{"formula": "C13H12N2O2", "sg": "P-1, no. 2", "case": "at a pressure of 3 GPa", "xc": "DSH", "calculated lowest direct band-gap energy E_dir [eV]": 4.810}
{"formula": "Si2CP4", "sg": "Aea2", "case": "+5.4% shear strain between [010] and [100]", "xc": "HSE", "average nearest-neighbor distance ⟨dNN⟩ [Å]": 1.988, "shortest C nearest-neighbour distance [Å]": 1.625, "longest C–neighbour distance in the first coordination sphere [Å]": 1.628}
{"formula": "Pt3SSe5", "sg": "P31m, no. 157", "case": "uniaxial strain ∥ [11-20]: +0.5%", "xc": "vdW-DF3-opt1", "average volume per atom [Å3/atom]": 19.8}
{"formula": "V4S2Te3Se3", "sg": "Pm", "xc": "HSE", "total magnetic moment per atom [μB per atom]": 0.33}